1. surface-hydroxylated (-111)-oriented monoclinic HfO2 carrying 2.3 terminally bound and 2.3 bridged OH per nm², reaction [C4H9S]* + HfCl4 → Cl* + [C4H9S]HfCl3* at a full inhibitor layer of butanethiol (bound by BuSH + OH* → C4H9S* + H2O; 3.8 per nm²), 1.31 nm² cell, gas at 10 Pa: transition-state theory on optB88-vdW//r²SCAN+rVV10 (remark: not checked against measurements; from a constrained structure, not a true saddle; the top may be a constrained point on the way into the layer; the top of the way in, as none of the reaction's own was located; with estimated vibrations) Arrhenius activation energy for reaction from the adsorbed state (250 °C) 0.72 eV, log10[k(250 °C)/s⁻¹] for the adsorbed precursor state reacting 7.1, log10 of the forward turnover frequency in s⁻¹ at 250 °C, neglecting the reverse reaction 2.4
2. bare Ru(0001) surface, reaction Hf(MeCp)2Me2 → C14H19Hf* + H* (by C-H scission; Hf(MeCp)2Me2 = dimethylbis(methylcyclopentadienyl)hafnium), 1.57 nm² cell, gas at 10 Pa: transition-state theory on rev-vdW-DF2//r²SCAN+rVV10 (remark: this method missed its lab check on sticking probabilities; a higher saddle may lie on the way; a lower path may exist; the adsorbed molecule has a nearly broken bond; with estimated vibrations) Arrhenius activation energy for reaction from the adsorbed state (250 °C) 0.19 eV, log10[k(250 °C)/s⁻¹] for the adsorbed precursor state reacting 10.7
3. bare (100) face of TiN, reaction [C4H9S]* + Ru(cymene)(chd) → [C4H9S]Ru(cymene)* + chd (Ru(cymene)(chd) = (1,3-cyclohexadiene)(p-cymene)ruthenium) at a full inhibitor layer of butanethiol (bound by BuSH → C4H9S* + ½ H2; 5.6 per nm²), less one molecule per cell,, 1.78 nm² cell, gas at 10 Pa: transition-state theory on r²SCAN+rVV10 (remark: not checked against measurements; from a constrained structure, not a true saddle; its electronic state is in doubt; the reference layer relaxed to a lower form; with estimated vibrations) Arrhenius activation energy for reaction from the adsorbed state (250 °C) 4.15 eV, base-10 logarithm of the Arrhenius A factor for reaction from the adsorbed precursor state in s⁻¹ at 250 °C 12.6, log10[k(250 °C)/s⁻¹] for the adsorbed precursor state reacting -27.4, log10 of the fraction of impinging molecules that react at 250 °C -40.8
4. a-SiO2 with an OH site density of 4.1 sites/nm², reaction [C6H5O3P]H* + HfCl4 → [C6H5O3P]HfCl3* + HCl at a full inhibitor layer of phenylphosphonic acid (bound by PhPO3H2 + OH* → PC6H6O3* + H2O; 3.4 per nm²), less one molecule per cell,, 1.45 nm² cell, gas at 10 Pa: transition-state theory on r²SCAN+rVV10 (remark: not checked against measurements; from a constrained structure, not a true saddle; one patch of a glass that a learned potential made; the constraint may raise the top; the products lie above the transition state; the slab has a lower form; with estimated vibrations) Arrhenius activation energy for reaction from the adsorbed state (250 °C) 0.35 eV, base-10 logarithm of the Arrhenius A factor for reaction from the adsorbed precursor state in s⁻¹ at 250 °C 13.1, log10[k(250 °C)/s⁻¹] for the adsorbed precursor state reacting 9.7, log10 of the fraction of impinging molecules that react at 250 °C 0.0
5. bare Mo(110), reaction MoO2Cl2 → MoO2Cl* + Cl* at a full inhibitor layer of CF3C2H4SH (bound by CF3C2H4SH → C3H4SF3* + ½ H2; 5.9 per nm²), 1.54 nm² cell, gas at 10 Pa: transition-state theory on optB88-vdW//r²SCAN+rVV10 (remark: not checked against measurements; from a constrained structure, not a true saddle; its electronic state is in doubt; the inhibitors move aside, over an unknown barrier; the rate leaves out the wait in a deeper state, so may be far too fast; the top may be a constrained point on the way into the layer; with estimated vibrations) Arrhenius activation energy for reaction from the adsorbed state (400 °C) 3.37 eV, log10[k(400 °C)/s⁻¹] for the adsorbed precursor state reacting -13.1
6. W(110)-(2×1)-O (0.5 ML, threefold hollow sites), reaction Ru(EtCp)2 → C14H17Ru* + H* (by C-H scission, on the surface's metal atoms; Ru(EtCp)2 = bis(ethylcyclopentadienyl)ruthenium) at a full inhibitor layer of aniline (bound by aniline → C6H6N* + ½ H2; 3.5 per nm²), 1.70 nm² cell, gas at 10 Pa: transition-state theory on optB88-vdW//r²SCAN+rVV10 (remark: not checked against measurements; an unconfirmed saddle; the inhibitors move aside, over an unknown barrier; with estimated vibrations) Arrhenius activation energy for reaction from the adsorbed state (250 °C) 2.36 eV, log10[k(250 °C)/s⁻¹] for the adsorbed precursor state reacting -9.3, log10(k_−1/s⁻¹) for the reverse step at 250 °C 10.9, log10 of the fraction of impinging molecules that react at 250 °C -22.3
7. bare Cu(111) surface, reaction HfCl4 → HfCl3* + Cl* at a full inhibitor layer of isopropanol (bound by iPrOH → C3H7O* + ½ H2; 3.4 per nm²), less one molecule per cell,, 1.48 nm² cell, gas at 10 Pa: transition-state theory on r²SCAN+rVV10 (remark: not checked against measurements; a lower path may exist; with estimated vibrations) Arrhenius activation energy for reaction from the adsorbed state (250 °C) 0.31 eV, base-10 logarithm of the Arrhenius A factor for reaction from the adsorbed precursor state in s⁻¹ at 250 °C 13.1, log10[k(250 °C)/s⁻¹] for the adsorbed precursor state reacting 10.1, log10(k_−1/s⁻¹) for the reverse step at 250 °C 10.5, log10 of the forward turnover frequency in s⁻¹ at 250 °C, neglecting the reverse reaction 4.1
8. β-Si3N4(0001) with 6.0 OH and 6.0 NH per nm², carrying the product of Mo(cht)(CO)3 → Mo(cht)(CO)2* + CO, reaction Mo(cht)(CO)2* + H2 → Mo(cht)(CO)2(H2) (which leaves the surface), 1.50 nm² cell, gas at 10 Pa: transition-state theory on optB88-vdW//r²SCAN+rVV10 (remark: not checked against measurements; the precursor's own reaction is doubtful; the slab has a lower form) Arrhenius activation energy for reaction from the adsorbed state (250 °C) 0.69 eV, log10[k(250 °C)/s⁻¹] for the adsorbed precursor state reacting 4.9, log10(k_−1/s⁻¹) for the reverse step at 250 °C 8.8, EA (Arrhenius) for volatile product desorption at 250 °C 0.65 eV, log10 of the rate coefficient for desorption of the gaseous product in s⁻¹ at 250 °C 11.6, log10 of the fraction of impinging molecules that react at 250 °C -7.7
9. a-Al2O3 with an OH site density of 7.2 sites/nm², reaction [C8H18O3P]H* + MoCl5 → [C8H18O3P]MoCl4* + HCl at a full inhibitor layer of octylphosphonic acid (bound by OctPO3H2 → OctPO3H2*; 4.5 per nm²), 1.11 nm² cell, gas at 10 Pa: transition-state theory on rev-vdW-DF2//r²SCAN+rVV10 (remark: not checked against measurements; from a constrained structure, not a true saddle; one patch of a glass that a learned potential made; the reference layer relaxed to a lower form; the slab has a lower form; with estimated vibrations) Arrhenius activation energy for reaction from the adsorbed state (400 °C) 2.70 eV, log10[k(400 °C)/s⁻¹] for the adsorbed precursor state reacting -9.9, log10 of the fraction of impinging molecules that react at 400 °C -24.8